Zr2TiGeO8 (space group Cm), -3.6% biaxial strain in the (010) plane, other dimensions held
functional: LDA
remark: doubtful
mean electron effective mass: 3.95 electron masses